First-principles data

Formula & Symmetry & System & Functional & Result & measured \\
\hline
Hf2TiC3 & P-3m1, No. 164 & neutral C self-interstitial, 24-site supercell & GGA-PBEsol & density of states within about 0.4 eV of the Fermi energy 0.195 states/eV per atom & - \\
HfSiC2 & R3m & (11-20) surface, 9.9 Å film & HSE06@PBE & computed min. direct gap 1.694 eV & - \\
CuZn2As2O8 & P-1 & (001) surface, 12.6 Å film & PBEsol0 & conduction band minimum below the vacuum level 4.8 eV & - \\
MnFePtCo & P4mm & (110) surface, 6.1 Å film & GGA-PBE & density of states within about 0.2 eV of the Fermi energy 0.636 states/eV per atom; spin polarization near EF -40.43 %; highest spin magnetic moment among all atomic sites 3.809 Bohr magnetons & - \\
Na4O12IBr3 & R3, No. 146 & - & HSE03 & computed band gap 5.4 eV & - \\
HfTiGe2Si2(110) & F222, No. 22 & film thickness 8.6 Å & GGA-PBEsol & workfunction 4.2 eV & - \\
Sr4Ti2NbSnO12 & I4/mmm, No. 139 & - & GGA-PBE & highest spin magnetic moment among all atomic sites 0.181 Bohr magnetons; enthalpy of mixing ΔH_mix from the P4/mmm end members Sr2TiSnO6 and Sr2TiNbO6 14.09 meV/atom & - \\
hcp Ag(0001) & P6_3/mmc, No. 194 & film thickness 14.4 Å & GGA-PBE & surface energy 0.7 J m⁻² & Ag (Fm-3m): mean surface energy 1.14 J/m² (crystal-vapour) \\